Task: estimate the r2SCAN meta-GGA result for Zn₂AuGaTe₄ in I-42m, tetragonal.
Answer: cell volume per atom 29.3 A^3/atom

Task: estimate the r2SCAN+rVV10 result for RbInAs₄ in C2, monoclinic.
Answer: incompressibility 22 GPa

Q: What does r2SCAN meta-GGA give for PbTi₂SnO₆ in R3m, rhombohedral?
A: The high-frequency dielectric constant ε_∞ (r2SCAN) is 6.70.

Task: estimate the r2SCAN+rVV10 result for the (0001) surface plane of ordered PbAs₀.₂₅P₀.₇₅ in P-3, trigonal.
Answer: IP 4.32 eV

Q: What does r2SCAN meta-GGA give for AlSn₂NbO₆ in R3, rhombohedral?
A: The incompressibility is 32 GPa.

Task: estimate the HSE06, on the structure from r2SCAN+U result for NaGdTiMoO₆ in P2₁, monoclinic.
Answer: electronic dielectric constant 6.58

Q: What does r2SCANh give for GeWO₅ in P-1, triclinic?
A: The calculated direct band gap is 4.21 eV, the calculated band gap with SOC is 4.05 eV, the mass density is 7.70 g cm⁻³ and the energy relative to competing phases is 73 meV atom⁻¹.

Task: estimate the r2SCAN+U result for the (010) surface of CaLaFeO4 in Cmc21.
Answer: IP 3.94 eV

Task: estimate the r2SCAN meta-GGA result for Ag₂AuGe₂Si₃P₆ in I-42m, tetragonal.
Answer: total magnetic moment per atom 0.00 μB per atom

Task: estimate the r2SCAN+U result for CuPt₂RhO₆ in C2/m, monoclinic.
Answer: incompressibility 95 GPa

Q: What does HSE06+D3 give for CuAlSi2P4 in I-42m?
A: The cell volume per atom is 17.9 A^3/atom.

Task: estimate the r2SCAN meta-GGA result for Ac₄Si₃ in I-43d, cubic.
Answer: total magnetic moment per atom 0.00 μB per atom